First-principles data

Task: estimate the HSE result for C interstitial near the nitrided SiO₂/4H-SiC interface on the polar faces (5.6 Å into the amorphous SiO2 from interface 1, the Si face, (0001), of 4H-SiC against nitrided SiO2, bonded to 1 O + 1 Si at charge +2, bonded to 1 O + 2 Si at charge -1) (remark: one site in one model; includes a wider rearrangement of the stack; not converged with the cell's size; this method missed its lab check).
Answer: effective U for charge state +1 0.23 eV